DFT results

A neutral W vacancy in Ba3WO5Cl2 (space group P21/m) (44-atom cell) was studied in r2SCAN0, where its calculated largest spacing between adjacent energy levels near the Fermi level equals 2.365 eV, its calculated occupied-unoccupied gap equals 2.238 eV, its total magnetic moment per cell equals 2 Bohr magnetons and its maximum spin magnetic moment on a single atom equals 0.533 Bohr magnetons.

TaSn4S5Se5 (space group Cm) was studied in r2SCAN+D3(BJ), where its E_f equals -0.6 eV/atom.

A (100) slab of AgCuTeO (space group P4/nmm) (film thickness 7.5 Å) was studied in r2SCAN, where its work function φ equals 5.3 eV.

Within PBEsol, a (100) slab of Nb2CN (space group Imm2) (film thickness 4.5 Å) is found to have an average DOS within approximately ±0.2 eV of the Fermi level of 0.713 states/eV per atom.

Au substituting for Rh (13-fold site) in YSc2Rh3 (space group P4/mmm) (1 in 12) was studied in r2SCAN, where its substitution energy E_sub equals 0.4 eV.

FeCo3Ni3 (space group P63/m) was studied in r2SCAN, where its a equals 6.563 Å and its c-axis length equals 4.027 Å.

Br substituting for F (site 1 of 4) in MgAu2F8 (space group P21/c) (1 in 32) was studied in TM (remark: doubtful: it includes the strain energy of another functional's geometry), where its substitution energy E_sub equals 2.0 eV.

Within TASK, a (110) slab of Sr2CaMg3 (space group P4/mmm) (film thickness 11.5 Å) is found to have a calculated E_gap of 0.0 eV.

A (11-20) slab of Co4NiCu (space group P3m1) (film thickness 3.7 Å) was studied in r2SCAN, where its average DOS within approximately ±0.2 eV of the Fermi level equals 0.775 states/eV per atom, its spin polarization near E_F equals -64.92 % and its maximum spin magnetic moment on a single atom equals 2.173 Bohr magnetons.

A (10-10) slab of AlTiSiN (space group P63mc) (film thickness 9.8 Å) was studied in PBEsol (remark: doubtful: the cells may differ in a second way, such as a distortion that only some of them made, so their differences needn't come from the stated change), where its surface energy σ equals 1.4 J/m2.

Within r2SCAN, a slab cut parallel to the (010) plane of Pd6AuZn2 (~11 Å thick ({001} of the parent tetragonal lattice), outermost Pd replaced by Cu) is found to have an average DOS within approximately ±0.2 eV of the Fermi level of 0.355 states/eV per atom.

Within SOGGA, CoIrGeSi3 (space group Cm) is found to have an average DOS within approximately ±0.4 eV of the Fermi level of 0.361 states/eV per atom.

A (100) slab of ScInCrF6 (space group C2) (film thickness 5.8 Å) was studied in SevenNet-l3i5 (machine-learned potential), where its surface energy σ equals 0.2 J/m2.

A neutral Sn self-interstitial in Ag2CuSnS4 (space group I-4) (supercell size: 32 atoms, reference: pure elements) was studied in MACE-MPA-0 (machine-learned potential), where its E_form equals 0.1 eV.

Within r2SCAN+SOC, neutral La on the In site (next to 6 In, 6 La and 2 Sr) in SrLa5In6 (space group Immm) (supercell size: 24 atoms, reference: pure elements) (remark: doubtful: it includes the strain energy of another functional's geometry) is found to have an E_form of 1.4 eV.

Within PET-MAD-S 1.6 (machine-learned potential), a neutral Kr interstitial in BaAgBi (space group P-6m2) (24-atom cell, from the pure elements) is found to have an E_form of 2.3 eV.

Within MACE-MPA-0 (machine-learned potential), PdPt2AgO6 (space group Cmmm) is found to have an average volume per atom of 12 Å^3/atom.

Within mTASK, a B substitutional on Si in gittinsite (CaZrSi2O7) (1 out of 6) is found to have a total magnetic moment per cell of 1 Bohr magnetons and a maximum spin magnetic moment on a single atom of 0.719 Bohr magnetons.

Within PBEsol, As substituting for C in CN (space group Pnnm) (1 in 16) is found to have a total magnetic moment per cell of 1 Bohr magnetons and a maximum spin magnetic moment on a single atom of 0.154 Bohr magnetons.

Pd2TeSe6 (space group P-31m) was studied in PBEsol (remark: doubtful: it relaxed to a cell whose proportions differ from the given one's by over 8%), where its lowest optical phonon frequency at Γ (imaginary shown as negative) equals 61.62 cm^-1.

Neutral C in an interstitial position in ZrCuAl2 (space group P4/mmm) (supercell size: 32 atoms, reference: pure elements) was studied in HSE06 (remark: doubtful: it includes the strain energy of another functional's geometry), where its E_form equals 0.7 eV.

Within r2SCAN+rVV10, AuNbS3 (space group P21/m) is found to have a calculated E_gap of 0.2 eV.

Within SevenNet-0 (machine-learned potential), Al12GeP7As2Sb2 (space group P1) (middle impurity pair) is found to have an energy of the pair relative to the two isolated defects of -0.101 eV.

A (10-10) slab of CoMoAs2 (space group P63/mmc) (film thickness 14.8 Å) was studied in HSE06 (remark: doubtful: it includes the strain energy of another functional's geometry), where its surface energy σ equals 1.8 J/m2.